PBEsol on rescaled r2SCAN geometries gives a suspended (111)-oriented film, 3.92 nm in thickness, of Cu (copper) (No. 225) (19 monolayers) (remark: this method missed its lab check on elements' work functions) a work function of 4.93 eV.
rev-vdW-DF2 gives an adlayer of atomic H on Co/Si-terminated CoSi2(110) (1.21 nm² cell) a work function (9.9 per nm²) of 4.88 eV, a mean Bader charge per adsorbate (9.9 per nm²) of -0.45 e, a work function (12.4 per nm²) of 4.86 eV, a mean Bader charge per adsorbate (12.4 per nm²) of -0.48 e, a work function (14.8 per nm²) of 4.86 eV and a mean Bader charge per adsorbate (14.8 per nm²) of -0.48 e.
rev-vdW-DF2 gives Si/Ir(211) adlayer system with atomic Si (periodic surface cell of 1.09 square nanometres) a work function (7.3 per nm²) of 5.10 eV, a mean Bader charge per adsorbate (7.3 per nm²) of 0.79 e, a work function (9.1 per nm²) of 5.11 eV, a mean Bader charge per adsorbate (9.1 per nm²) of 0.74 e, a work function (11.0 per nm²) of 5.05 eV and a mean Bader charge per adsorbate (11.0 per nm²) of 0.71 e.
rev-vdW-DF2 gives adsorbed layer of F atoms on Si-terminated TaSi2(10-12) (periodic surface cell of 1.53 square nanometres) (remark: the surface itself rearranges; at best metastable in rev-vdW-DF2; may be far too high, as forms that rebuild the surface were set aside) a work function (21.0 per nm²) of 6.74 eV and a mean Bader charge per adsorbate (21.0 per nm²) of -0.84 e.
rev-vdW-DF2 gives SiH3-covered Mo(111) (periodic surface cell of 1.2 square nanometres) (remark: lies above a mixture of thinner and denser layers in rev-vdW-DF2) a work function (4.2 per nm²) of 4.30 eV and a mean Bader charge per adsorbate (4.2 per nm²) of -0.61 e.
rev-vdW-DF2 gives an adlayer of atomic Si on Si/Ti-terminated C54-TiSi2(131) (axes a < b < c) (periodic surface cell of 1.11 square nanometres) a work function (0.9 per nm²) of 4.67 eV, a mean Bader charge per adsorbate (0.9 per nm²) of -0.23 e, a work function (2.7 per nm²) of 5.06 eV, a mean Bader charge per adsorbate (2.7 per nm²) of -0.15 e, a work function (8.1 per nm²) of 5.21 eV and a mean Bader charge per adsorbate (8.1 per nm²) of -0.11 e.
rev-vdW-DF2 predicts that CH3C(ads) on NiAl(110), mixed Al–Ni termination (periodic surface cell of 0.94 square nanometres) has a work function (7.5 per nm²) of 3.86 eV, a mean Bader charge per adsorbate (7.5 per nm²) of -1.06 e, a work function (8.5 per nm²) of 3.85 eV, a mean Bader charge per adsorbate (8.5 per nm²) of -1.07 e, a work function (9.6 per nm²) of 3.66 eV and a mean Bader charge per adsorbate (9.6 per nm²) of -0.99 e.
rev-vdW-DF2 predicts that an adlayer of CH3C on Al/Rh-terminated RhAl(110) (1.01 nm² cell) (remark: at best metastable in rev-vdW-DF2; a forced packing, past saturation) has a work function (11.9 per nm²) of 3.06 eV and a mean Bader charge per adsorbate (11.9 per nm²) of -0.81 e.
r2SCAN gives a free-standing 0.63 nm diameter [110] nanowire of Ta (Im-3m) (8 atoms per repeat) (remark: this method missed its lab check on elements' work functions; magnetic here, unlike the bulk, perhaps spuriously) a work function of 3.74 eV.
r2SCAN+rVV10 predicts that Ru grown pseudomorphically on Zn(0001) (2 ML) has a work function of 5.16 eV, a shortest distance from the first layer to substrate Zn of 2.69 Å, a Bader charge per atom of the first layer of -0.06 e, a magnitude of the top layer's Hirshfeld spin moment per atom of 0.02 μB and a top layer's d-band centre relative to the Fermi level of -1.82 eV.
r2SCAN+rVV10 gives one Pt atom on substrate-free graphene with a complex of one C vacancy and 3 N substitutionals on its rim sites (as adsorbed, periodic sheet model with 71 atoms) a work function (on the atom's side) of 4.37 eV.
r2SCAN+rVV10 gives an inhibitor layer of butanethiol (bound by BuSH → C4H9* + S* + ½ H2) on bare W(110) (1.48 nm² cell, 0.7 molecules per nm²) (remark: the first product reacted further; this form may be reached only by further steps) a work function of 4.35 eV.
rev-vdW-DF2 predicts that single Al atom on freestanding 1H-NbS2 monolayer with one S vacancy in the top S layer (binding site reached from above, in-plane periodic sheet, 47 atoms per cell excluding the adatom) has a work function (on the atom's side) of 5.74 eV.
r2SCAN+rVV10 predicts that Ta grown pseudomorphically on Al(110) (1 atomic layer) has a work function of 4.42 eV, a shortest distance from the first layer to substrate Al of 2.70 Å, a magnitude of the top layer's Hirshfeld spin moment per atom of 0.64 μB and a top layer's d-band centre relative to the Fermi level of 0.59 eV.
rev-vdW-DF2//r2SCAN+rVV10 predicts that the clean Ru(0001) surface after uptake of 1.3 F atoms/nm² (in-plane supercell area: 0.76 nm2) (remark: r2SCAN+rVV10 missed its lab check on level shifts) has a work function of 5.41 eV and a change in work function from the unmodified surface of 0.17 eV.
r2SCAN+rVV10 predicts that Pd grown pseudomorphically on V(110) (1 atomic layer) (remark: the slab's magnetism may be an artefact) has a work function of 4.25 eV, a shortest distance from the first layer to substrate V of 2.59 Å, a Bader charge per atom of the first layer of -0.43 e, a magnitude of the top layer's Hirshfeld spin moment per atom of 0.00 μB and a top layer's d-band centre relative to the Fermi level of -2.86 eV.
PBEsol on rescaled r2SCAN geometries gives a suspended (111)-oriented film, 0.78 nm in thickness, of RuAl (ruthenium monoaluminide) (No. 221) (9 atomic layers thick, Al-terminated top and bottom, top side covered with 6.5 ordered N adatoms per nm²) (remark: this method missed its lab check on elements' work functions) a work function (mean of the top and bottom faces) of 4.49 eV.
r2SCAN predicts that a free-standing 0.95 nm thick (111) film of Ag (Fm-3m) (4 atomic layers) (remark: this method missed its lab check on elements' work functions) has a work function of 4.46 eV.
RPBE on rescaled r2SCAN geometries predicts that a suspended (112)-oriented film, 0.66 nm in thickness, of NbP (niobium monophosphide) (No. 109) (6 atomic planes, top and bottom surfaces differ, upper one terminated by Nb) (remark: this method missed its lab check on elements' work functions) has a work function (mean of the top and bottom faces) of 3.99 eV.
rev-vdW-DF2 predicts that CN-covered Co(0001) (periodic surface cell of 0.85 square nanometres) (remark: at best metastable in rev-vdW-DF2) has a work function (10.6 per nm²) of 7.97 eV, a mean Bader charge per adsorbate (10.6 per nm²) of -0.54 e, a work function (11.8 per nm²) of 8.27 eV and a mean Bader charge per adsorbate (11.8 per nm²) of -0.48 e.
r2SCAN+rVV10 predicts that an epitaxial Nb film lattice-matched in plane to single-layer MoS2 (3 ML) has a work function of 4.34 eV, a shortest distance from the first layer to substrate S of 2.46 Å, a Bader charge per atom of the first layer of 0.61 e, a magnitude of the top layer's Hirshfeld spin moment per atom of 0.32 μB and a top layer's d-band centre relative to the Fermi level of 0.96 eV.
PBEsol on rescaled r2SCAN geometries gives a free-standing 0.63 nm diameter [111] nanowire of TiN (Fm-3m) (24 atoms per repeat, as Ti12N12) (remark: this method missed its lab check on elements' work functions) a work function of 3.14 eV.
r2SCAN+rVV10 gives isolated Y atom on suspended pristine graphene (as adsorbed, periodic sheet model with 72 atoms) a work function (on the atom's side) of 3.20 eV.
RPBE on rescaled r2SCAN geometries predicts that a free-standing 1.08 nm diameter [100] nanowire of CoSi (P213) (38 atoms per repeat, as Co19Si19) (remark: this method missed its lab check on elements' work functions) has a work function of 4.54 eV.
RPBE//r2SCAN+rVV10 predicts that the clean Ni(100) surface after uptake of 16.7 H atoms/nm² (in-plane supercell area: 0.96 nm2) (remark: its electronic state is in doubt; r2SCAN+rVV10 missed its lab check on level shifts) has a work function of 4.82 eV and a change in work function from the unmodified surface of 0.04 eV.
rev-vdW-DF2 predicts that the CH3C adlayer on the Si-terminated NiSi2(111) surface (periodic surface cell of 1.15 square nanometres) (remark: the surface itself rearranges; lies above a mixture of thinner and denser layers in rev-vdW-DF2) has a work function (3.5 per nm²) of 4.14 eV and a mean Bader charge per adsorbate (3.5 per nm²) of -1.43 e.
rev-vdW-DF2 predicts that CH(ads) on Ti5Si3(0001), mixed Si–Ti termination (periodic surface cell of 1.44 square nanometres) (remark: the surface itself rearranges; the program warned about an electronic state) has a work function (9.7 per nm²) of 3.79 eV and a mean Bader charge per adsorbate (9.7 per nm²) of -1.56 e.
rev-vdW-DF2 predicts that CH3(ads) on CoAl(110), mixed Al–Co termination (periodic surface cell of 0.91 square nanometres) has a work function (9.9 per nm²) of 3.97 eV, a mean Bader charge per adsorbate (9.9 per nm²) of -0.49 e, a work function (11.0 per nm²) of 4.17 eV and a mean Bader charge per adsorbate (11.0 per nm²) of -0.43 e.
r2SCAN gives an isolated [110] nanowire with a diameter of 0.95 nm, made of WSi2 (tungsten silicide) (No. 139) (W8Si16 per period, 24 atoms in total) (remark: this method missed its lab check on elements' work functions; partly reconstructed from the ideal cut) a work function of 4.35 eV.
PBEsol on rescaled r2SCAN geometries predicts that a suspended (001)-oriented film, 1.95 nm in thickness, of MoSi2 (moly disilicide) (No. 139) (slab of 15 atomic layers cleaved to leave Si 1.29 Å above the underlying Mo plane on each face) (remark: this method missed its lab check on elements' work functions) has a work function of 4.50 eV.
r2SCAN+rVV10 gives bare WC(0001), ending in W (0.88 nm² cell) a work function of 5.17 eV.
rev-vdW-DF2 gives an adlayer of atomic Ti on Si-terminated TiSi(210) (axes b < c < a) (0.97 nm² cell) (remark: lies above a mixture of thinner and denser layers in rev-vdW-DF2) a work function (4.1 per nm²) of 3.46 eV and a mean Bader charge per adsorbate (4.1 per nm²) of 0.43 e.